At the DFT-HSE06 level, the (11-20) surface of Co2AgCu (R-3m) (6.5 Å film) shows a net magnetic moment of 0.98 μB per atom.
According to DFT-HSE06, As₂Cd₃CsPZn (Fmmm) has a calculated band gap of 0.90 eV.
At the DFT-PBEsol level, the (100) surface of TaCo4Al3 (I4/mmm) (10.2 Å film) shows a calculated band gap of 0.00 eV.
At the DFT-r2SCAN level, Cu2CoGeO5 (C2/m) shows a density of 5.337 g/cm³, a mean distance to the nearest neighbour of 1.836 Å, a lattice constant a of 9.759 Å, a lattice constant b of 6.063 Å, a lattice constant c of 8.072 Å and a β of the conventional cell of 118.1 °.
At the DFT-r2SCAN level, aluminum incorporated on the tin sublattice (Al_Sn) in a sheet of At₂Sn (substituted fraction x = 1/12) shows a calculated widest gap near the Fermi level of 0.993 eV and a calculated gap between filled and empty levels of 0.720 eV.
At the DFT-PBEsol level, aluminum incorporated on the zinc sublattice (Al_Zn) in La-Ru-Zn compound La₆Ru₂Zn (C2/m) (substituted fraction x = 1/4) shows a substitution energy of -0.07 eV.
At the DFT-r2SCAN level, a neutral vacancy on the gallium sublattice (V_Ga) (site 1 of 3) in indium gallium aluminum arsenide (In₄Ga₃AlAs₈) (Pm) (32-atom supercell, referenced to the pure elements) shows a formation energy of 3.68 eV.
According to DFT-HSE06, As₂BaP (C2/m) has a formation energy of -0.75 eV per atom.
According to DFT-PBEsol, platinum incorporated on the iridium sublattice (Pt_Ir) in Cr-Ir compound CrIr₃ (Pm3̄m) (substituted fraction x = 1/24) (remark: doubtful) has a substitution energy of 0.04 eV.
At the DFT-PBEsol level, BaRhCu2 (R-3m) shows a bulk modulus of 72 GPa.
At the DFT-r2SCAN level, a (112̄0)-oriented film of Al₃AsGaP₃ (thickness ≈ 10 Å, indices referred to the ordered cell, N substituted for the outermost As) shows an electron affinity of 3.64 eV.
According to r²SCAN+SOC, NbSi2C3 (Imm2) has a formation energy of 0.00 eV per atom.
According to DFT (LDA), iron incorporated on the platinum sublattice (Fe_Pt) (site 2 of 5) in Cr-Pt-Pd compound CrPt₁₂Pd₃ (P4/mmm) (8.33% Fe substitution) has a density of states within about 0.4 eV of the Fermi level of 1.215 states/eV per atom, a spin polarisation near the Fermi level of 10.04 %, a net spin moment of the cell of 7.285 μB and a largest spin moment on one atom of 3.273 μB.
At the DFT (LDA) level, Hf2TiTaS2Te5Se (Pm) (remark: doubtful: it includes the strain energy of another functional's geometry) shows an energy of mixing from Hf3TaS2Te5Se and Ti3TaS2Te5Se in the Pm structure of -4.569 meV/atom.
According to N12, iron incorporated on the rhodium sublattice (Fe_Rh) in barium rhodium phosphide (BaRh₂P₂) (I4/mmm) (substituted fraction x = 1/10) has a substitution energy of -0.01 eV.
At the DFT-HSE06 level, a (110) slab of Hf-Pd-Au compound HfPd₂Au (P4/mmm) (4.8 Å thick film) shows a work function of 4.35 eV.
At the vdW-DF-C09 level, Ag₂GeMgO₄ (I4̄) (remark: doubtful: the gap is so narrow that the bands may be inverted) shows a hole mass (harmonic mean over directions) of 2.583 m_e.
At the DFT-r2SCAN level, tin incorporated on the bismuth sublattice (Sn_Bi) in palladium bismuth manganese oxide (Pd₃Bi₂MnO₈) (P1̄) (substituted fraction x = 1/4) shows a lattice constant a of 5.547 Å, a lattice constant b of 5.896 Å, a lattice constant c of 6.522 Å, a mean distance from the doped site to its 7 nearest neighbours of 2.508 Å and a change in volume per atom of -0.869 %.
At the HSEsol level, Ir substituting for Co (site 1 of 3) in RuCo5Al6 (C2/m) (1 in 15) shows a density of states within about 0.4 eV of the Fermi level of 0.132 states/eV per atom.
According to DFT-r2SCAN, a (001) slab of barium silicide (Ba₂Si) (Pnma) (14.9 Å thick film) has a surface energy of 0.44 J/m².
According to PET-OMat-S (machine-learned potential), calcium zinc cadmium silicide (Ca₄ZnCdSi₂) (P4/mmm) has a volume of 24.7 Å³ per atom.
At the PBEsol+U level, CaPuO4 (R-3m) shows a net magnetic moment of 0.33 μB per atom.
At the DFT-r2SCAN level, Ca2Mg5Y (I4/mmm) shows a lattice constant a of 5.378 Å, a lattice constant c of 15.41 Å, a density of 2.165 g/cm³, a mean distance to the nearest neighbour of 3.253 Å and a shortest distance between two atoms of 3.216 Å.
According to DFT-PBEsol, hafnium niobium nitride (Hf₅NbN₆) (R32) has an elastic constant C33 of 573.6 GPa, an elastic constant C44 of 132.3 GPa and a Poisson's ratio (Hill average) of 0.252.